Simulation summary

Cd2LaRh (space group Cmcm)
functional: PBEsol
average DOS within approximately ±0.2 eV of the Fermi level: 0.549 states/eV per atom

LiZr₂Mo (space group P4/mmm)
functional: WC
average DOS within approximately ±0.2 eV of the Fermi level: 1.166 states/eV per atom
Fermi velocity averaged over the Fermi surface: 2.738 10⁵ m/s